{"compound": "intermetallic TiNb2Ir4Al", "space_group": "R-3m", "method": "WC", "theoretical band gap [eV]": 0.00}
{"compound": "Nb6Cr5Ni", "space_group": "Immm", "method": "rMS-RPBEl", "theoretical band gap [eV]": 0.00}
{"compound": "intermetallic CeIr3", "space_group": "R-3m", "system": "-0.8% [11-20] uniaxial strain", "measured": "unstrained CeIr3 (R-3m): band gap = 0 eV (a metal, no gap)", "method": "DFT-r2SCAN", "theoretical band gap [eV]": 0.00}
{"compound": "intermetallic Hf2Ti2Al3", "space_group": "P6/mmm", "system": "+3% [1-100] uniaxial strain", "method": "DFT (LDA)", "theoretical band gap [eV]": 0.00}
{"compound": "intermetallic TaRhNi4", "space_group": "F-43m", "system": "biaxially strained by -2% in the (111) plane", "method": "DFT-HSE06", "theoretical band gap [eV]": 0.00}
{"compound": "intermetallic CaMgPt4", "space_group": "F-43m", "system": "same cell size and shape as CaMgNi4", "method": "DFT-HSE06", "theoretical band gap [eV]": 0.00}
{"compound": "LaB4C4", "space_group": "P-6m2", "method": "HSEsol", "theoretical band gap [eV]": 0.00}
{"compound": "Al5PAs3Sb", "space_group": "C222", "system": "C2 atomic arrangement with 40% mixed pairs", "method": "AK13", "remark": "doubtful: a label or description may not fit the structure that was computed", "theoretical band gap [eV]": 2.17}
{"compound": "nickel tin antimonide (Ni4Sn3Sb)", "space_group": "Pmm2", "method": "optPBE-vdW", "theoretical band gap [eV]": 0.00}
{"compound": "Sn4S3Te", "space_group": "C2/m", "system": "same cell size and shape as Ge4S3Te", "method": "DFT-HSE06", "theoretical band gap [eV]": 0.00}
{"compound": "GeI4", "space_group": "I-42m", "method": "r2SCAN+D3(BJ)", "theoretical band gap [eV]": 1.85}
{"compound": "Hf3SSeTe4", "space_group": "P3m1", "system": "6 GPa", "method": "HSE06+D3(BJ)", "theoretical band gap [eV]": 0.00}
{"compound": "intermetallic Mn2Fe5Ni", "space_group": "P4mm", "method": "DFT-r2SCAN", "theoretical band gap [eV]": 0.00}
{"compound": "BaMnAs2O8", "space_group": "C2/m", "method": "DFT-PBEsol", "theoretical band gap [eV]": 0.67}
{"compound": "VSe2", "space_group": "P63mc", "method": "rev-vdW-DF2", "theoretical band gap [eV]": 0.00}
{"compound": "Ga4AlAsP4", "space_group": "Imm2", "system": "sheared by +4.5% between the [100] and [010] axes", "method": "DFT-HSE06", "theoretical band gap [eV]": 1.93}
{"compound": "lithium bismuth antimonide (Li9BiSb2)", "space_group": "Immm", "system": "+1.5% (001) biaxial strain, out-of-plane dimension fixed", "method": "DFT (LDA)", "theoretical band gap [eV]": 0.57}
{"compound": "WAsS5", "space_group": "C2/c", "system": "same cell size and shape as WPS5", "method": "DFT-HSE06", "theoretical band gap [eV]": 0.00}
{"compound": "intermetallic Co2Cu3In5", "space_group": "P3m1", "method": "DFT-r2SCAN", "theoretical band gap [eV]": 0.00}
{"compound": "lanthanum yttrium tantalum oxide (LaYTa2O8)", "space_group": "C2", "system": "biaxially strained by +2% in the (001) plane", "method": "HSE06@PBE", "theoretical band gap [eV]": 6.05}
{"compound": "scandium gallium fluoride (Sc2GaF9)", "space_group": "P-3m1", "method": "DFT-PBEsol", "theoretical band gap [eV]": 6.54}
{"compound": "Na6AsPS8", "space_group": "Pm", "system": "uniaxial strain ∥ [001]: +2%, transverse dimensions constant", "method": "DFT-HSE06", "theoretical band gap [eV]": 3.40}
{"compound": "barium lanthanum oxide (Ba2La2O5)", "space_group": "P4/mmm", "system": "same cell size and shape as Ba2Y2O5", "method": "DSH", "theoretical band gap [eV]": 4.10}
{"compound": "C8H16N2O8S2", "space_group": "P-1", "method": "vdW-DF-cx", "theoretical band gap [eV]": 3.29}
{"compound": "scandium niobium fluoride (ScNbF8)", "space_group": "Amm2", "method": "HSE06+D3", "theoretical band gap [eV]": 6.32}
{"compound": "intermetallic Cr3Pt5", "space_group": "P4/mmm", "system": "same cell size and shape as V3Pt5", "method": "DFT-HSE06", "theoretical band gap [eV]": 0.00}
{"compound": "intermetallic CsNaMgPb", "space_group": "Ama2", "system": "+0.75% [001] uniaxial strain", "method": "DFT-HSE06", "theoretical band gap [eV]": 0.00}
{"compound": "CS14", "space_group": "R-3m", "system": "biaxially strained by +1.5% in the (0001) plane", "method": "M06-2X", "theoretical band gap [eV]": 5.95}
{"compound": "In2B2NAs3", "space_group": "Amm2", "system": "6 GPa", "method": "HSEsol", "theoretical band gap [eV]": 0.00}
{"compound": "intermetallic HfCrPd6", "space_group": "P4/mmm", "method": "PBEsol+DMFT", "theoretical band gap [eV]": 0.00}
{"compound": "CsRb2AsO4", "space_group": "I-42m", "method": "DFT-r2SCAN", "theoretical band gap [eV]": 3.93}
{"compound": "C6H14P4O4Te2", "space_group": "P-1", "method": "DD-r2SCANH", "theoretical band gap [eV]": 1.58}